First-principles data

PBE gives Ag2 Fe3 Ni1 Pt6 (C2/m) a heat of formation of -0.07 eV/atom.

PBEsol gives Ge2 Se1 Sn2 Te3 (Cm) a heat of formation of -0.22 eV/atom.

PBE gives In1 O6 Sc3 (R3) (remark: doubtful: it includes the strain energy of another functional's geometry) a heat of formation of -3.01 eV/atom.

PET-OMat-S (machine-learned potential) gives Cd1 Ge1 N2 (P3m1) a heat of formation of 0.28 eV/atom.

LDA predicts that Mo1 N2 V1 (P-3m1) (remark: doubtful: it includes the strain energy of another functional's geometry) has a heat of formation of -1.17 eV/atom.

PBEsol predicts that Fe9CoPt2 (P2/m) has a heat of formation of -0.01 eV/atom.

PBE gives Ge2 Ni1 Pt3 Si2 (Pm) a heat of formation of -0.54 eV/atom.

PBE gives Se1 Te1 (C2) a heat of formation of 0.00 eV/atom.

WC predicts that Na2SnBi5 (I4/mmm) has a heat of formation of -0.15 eV/atom.

PBEsol gives Al5 As8 Ga1 In2 (Imm2) a heat of formation of -0.34 eV/atom.

PBE predicts that In4AsN3 (Pm-3m) (remark: doubtful: it includes the strain energy of another functional's geometry) has a heat of formation of 0.61 eV/atom.

vdW-DF-cx predicts that Cd2 Se3 Te3 Zn4 (P3m1) (remark: doubtful: it includes the strain energy of another functional's geometry) has a heat of formation of -0.40 eV/atom.

PBEsol predicts that As3 In4 Sb1 (I-42m) has a heat of formation of 0.01 eV/atom.

PET-OMat-S (machine-learned potential) gives Mg3 Pb2 Se6 Sn1 (C2/m) a heat of formation of -0.84 eV/atom.

PBE+D3(BJ) gives Bi1 Br2 P2 V1 (Pm) a heat of formation of -0.26 eV/atom.

PBE predicts that Ti2 W3 (C2/m) (remark: doubtful: it includes the strain energy of another functional's geometry) has a heat of formation of -0.04 eV/atom.